Cs1 F12 Rb3 V4 (space group #194) (face: (1 0 4)) was studied in r2SCAN, where its surface energy of the most stable (104) termination equals 0.45 J/m^2.